Within HSE, ZnFeSr₂O₆ (Fm3̄m) (external pressure of 9 GPa) is found to have a highest spin magnetic moment among all atomic sites of 2.623 μ_B.